Computed values

Q: What does r²SCAN+rVV10 with HSE06 band edges give for an α-Pt$_{2}$Si (112)/tetragonal BaTiO$_{3}$ (110) Schottky contact (remark: this method failed a lab check: a barrier's change between two metals on one substrate)?
A: The n-type SBH is 0.02 eV and the p-type SBH is 3.27 eV.

Q: What does r2SCAN give for MgLa on Ge(111)?
A: The energy per unit interface area is -1.97 J m⁻².

Q: What does r²SCAN with hybrid band edges give for a Si channel with an amorphous Ti$_{0.9}$Er$_{0.1}$O$_{1.95}$ dielectric (remark: a learned potential made the glass; this method failed its lab check; 4f levels left out)?
A: The ΔE$_{c}$ (insulator relative to the semiconductor) is 0.252 eV and the ΔE$_{v}$ (hole barrier) is 3.50 eV.

Task: estimate the r2SCAN result for a ZrNi contact on AlGaN$_{2}$ (10-10).
Answer: energy per unit interface area -0.14 J m⁻²

Q: What does r²SCAN+rVV10 give for the CuAu (101)/MoO$_{2}$ (100) interface?
A: The ideal work of separation (W$_{sep}$) is 1.22 J m⁻², the interfacial work of adhesion (bounded above by 2γ of the metal) is 1.22 J m⁻², the wetting angle is 98 ° and the interfacial distance is 1.79 angstrom.

Task: estimate the r²SCAN+rVV10 result for the B2 HoMg (110)/hexagonal BaAgSb (0001) interface.
Answer: shortest nearest-neighbour distance across the interface 3.54 angstrom and interface dipole barrier 2.26 eV

Task: estimate the r²SCAN+rVV10 result for the rhombohedral RbHoS$_{2}$ (10-14)/X$_{1}$-La$_{2}$SiO$_{5}$ (010) interface.
Answer: separation work 0.77 J m⁻², shortest nearest-neighbour distance across the interface 2.15 angstrom and interface dipole barrier 0.31 eV

Q: What does r²SCAN+rVV10 with HSE06 band edges give for Imma Zn2SnO4(001) [spinel (100)] on Fm-3m SrS(100)?
A: The valence band lineup (film measured from the substrate) is -1.22 eV and the conduction band lineup (film measured from the substrate) is -1.82 eV.

Q: What does r2SCAN give for Cu on N-terminated diamond(001)?
A: The energy per unit interface area is 3.27 J m⁻².

Task: estimate the r²SCAN+rVV10 with HSE06 band edges result for the Cu$_{3}$Au (111)/Ta$_{2}$O$_{5}$ (100) interface.
Answer: n-type SBH 0.58 eV

Task: estimate the r²SCAN+rVV10 with HSE06 band edges result for Os(0001) on SnO2-ended BaSnO3(001) (cubic perovskite structure).
Answer: n-type SBH -0.05 eV

Task: estimate the r²SCAN+rVV10 with dielectric-dependent hybrid r²SCAN band edges result for cubic InSb (100)/chalcopyrite AgInTe$_{2}$ (001), coincidence cell 2 (remark: not checked against measurements).
Answer: valence band lineup (film measured from the substrate) 0.22 eV and conduction band lineup (film measured from the substrate) -0.64 eV

Q: What does r²SCAN+rVV10 give for the tetragonal AlInP$_{2}$ (100) [zincblende (110)]/tetragonal AlInAs$_{2}$ (100) [zincblende (110)] interface?
A: The separation work is 2.02 J m⁻², the smallest atom-to-atom distance between the two slabs is 2.39 angstrom and the interface dipole potential step is 0.04 eV.

Q: What does r²SCAN+rVV10 with dielectric-dependent hybrid r²SCAN band edges give for cubic InAs (100)/tetragonal InGaAs$_{2}$ (001) [zincblende (100)], coincidence cell 4 (remark: not checked against measurements)?
A: The valence band lineup (film measured from the substrate) is -0.05 eV and the conduction band lineup (film measured from the substrate) is -0.35 eV.

Q: What does r²SCAN+rVV10 with HSE06 band edges give for trigonal CaCd$_{2}$P$_{2}$ (0001)/monoclinic SrSiO$_{3}$ (10-1)?
A: The valence band lineup (film measured from the substrate) is 4.01 eV and the conduction band lineup (film measured from the substrate) is -0.83 eV.

Task: estimate the r²SCAN+rVV10 with HSE06 band edges result for the RuAl (110)/CaWO$_{4}$ (001) interface.
Answer: n-type SBH 1.38 eV

Q: What does r²SCAN+rVV10 with HSE06 band edges give for Pt(111) on HfO2(001) (baddeleyite structure)?
A: The n-type SBH is 2.38 eV.
As measured, Pt on HfO2 has a Schottky barrier for electrons of 3.3 eV (film, from band gap minus valence band offset, XPS).

Q: What does r²SCAN+rVV10 give for the cation-ordered rock-salt Li$_{3}$NbO$_{4}$ (100)/monoclinic Ga$_{2}$O$_{3}$ (100) interface?
A: The separation work is 1.70 J m⁻², the shortest nearest-neighbour distance across the interface is 1.96 angstrom and the interface dipole barrier is -1.02 eV.

Q: What does r²SCAN with HSE06 band edges give for a HfSi contact on Si (001), with Se segregated at the interface (remark: this method failed its lab check)?
A: The n-type SBH is 0.40 eV and the p-type SBH is 0.72 eV.

Task: estimate the r²SCAN with HSE06 band edges result for AgW on amorphous HfSiO4 (remark: a learned potential made the glass; doubtful).
Answer: p-type SBH 4.572 eV

Task: estimate the r²SCAN+rVV10 with HSE06 band edges result for orthorhombic Ba$_{2}$ZnBi$_{2}$ (010)/cubic KHgF$_{3}$ (100).
Answer: valence band lineup (film measured from the substrate) 2.67 eV and conduction band lineup (film measured from the substrate) 0.54 eV

Q: What does r²SCAN with HSE06 band edges give for HfOs on GaP(110) (remark: this method failed its lab check)?
A: The n-type SBH is 1.01 eV and the p-type SBH is 1.22 eV.

Task: estimate the r²SCAN+rVV10 with HSE06 band edges result for tetragonal KAgO (110)/trigonal PtS$_{2}$ (0001).
Answer: valence band lineup (film measured from the substrate) 0.16 eV and conduction band lineup (film measured from the substrate) 1.92 eV

Task: estimate the r²SCAN+rVV10 with HSE06 band edges result for P6422 TaSi2(0001) on P-3m1 CaCd2Sb2(0001) (remark: this method failed a lab check: a barrier's change between two metals on one substrate).
Answer: n-type SBH 0.53 eV and p-type SBH 0.05 eV

Task: estimate the a dielectric-dependent hybrid + spin-orbit coupling result for the SrTiO$_{3}$/BiSc$_{0.75}$Al$_{0.25}$O$_{3}$ interface, coherently strained to (001)-oriented KTaO$_{3}$ (remark: this method failed a lab check: barrier for electrons).
Answer: conduction band lineup (second layer measured from the first layer) 0.324 eV

Q: What does r²SCAN+rVV10 with HSE06 band edges give for hexagonal InGaO$_{3}$ (11-20)/tetragonal AlGaAs$_{2}$ (100) [zincblende (110)]?
A: The valence band lineup (film measured from the substrate) is -3.18 eV and the conduction band lineup (film measured from the substrate) is -1.64 eV.

Task: estimate the r²SCAN+rVV10 with HSE06 band edges result for Os(0001) on GeO2(110) (rutile structure).
Answer: n-type SBH 1.20 eV

Q: What does r2SCAN give for a crystalline Os/amorphous ZrO$_{2}$ stack, with 4.5 interfacial O atoms per nm² (remark: a learned potential made the glass; this method failed its lab check)?
A: The effective work function is 5.116 eV.

Q: What does r²SCAN+rVV10 give for the hexagonal MnAs (10-11)/tetragonal Bi$_{2}$O$_{2}$Se (101) interface (remark: this method failed a lab check: work of separation)?
A: The separation work is 1.31 J m⁻².

Task: estimate the r²SCAN+rVV10 with HSE06 band edges result for orthorhombic SiS$_{2}$ (100)/rhombohedral ZnSnF$_{6}$ (01-12).
Answer: valence band lineup (film measured from the substrate) 4.44 eV and conduction band lineup (film measured from the substrate) 1.99 eV

Task: estimate the r²SCAN with HSE06 band edges result for a crystalline CrNi/amorphous ZrO$_{2}$ stack, with 2 interfacial O atoms per nm² (remark: a learned potential made the glass; doubtful).
Answer: p-type SBH 3.502 eV

Q: What does r2SCAN give for (100)-oriented PtGe$_{2}$ contact on (001)-oriented germanium, with gallium substituted for germanium at the interface (1.55×10¹⁴ cm⁻²) (remark: the Fermi level reaches a band edge; an idealized interface; this method failed its lab check)?
A: The n-type Schottky barrier height is 0.48 eV and the hole Schottky barrier height is -0.13 eV.